DFT results

HSEsol run on TaKO₂ (P6₃/mmc) finished: cell volume per atom = 12 A^3/atom
r²SCAN run on Pd₈TaHf₅ (P4/mmm) finished: bulk modulus = 165 GPa
r²SCAN run on ordered In₀.₂₅Al₀.₇₅P (Pmn2₁) finished: ρ_calc = 3.06 g cm⁻³, ΔE vs. competing phases = 6 meV atom⁻¹, cohesive energy of the solid = 3.99 eV atom⁻¹
r2SCAN+rVV10 run on (0001)-oriented Mg₉(CN₂)₇(OH)₂F₂ surface (P-3m1) finished: IE (semilocal DFT) = 2.57 eV, electron affinity at the semilocal level = 2.04 eV